Simulation summary

We ran r²SCAN on an ordered alloy with In on 1 of 16 W sites in W (Im-3m) (neutral W15In cell of symmetry Pm-3m, in tension along [100], other stresses relaxed) and found that its spacing of the W-W neighbours stretched most by the load at 20% strain in tension is 3.955 Å.